When the ligand-exchange pathway from PtF6 + GeH4 to PtHF5 + GeH3F in the gas phase is calculated with ωB97X-D3(BJ) (remark: a species has a lower, rearranged form), the Pt-H bond length in the first product (bond formed by the reaction) is 1.54 angstrom, the Mayer bond order of the new Pt-H bond in the first product is 0.87 and the Pt Hirshfeld charge (first product) is 0.90 e.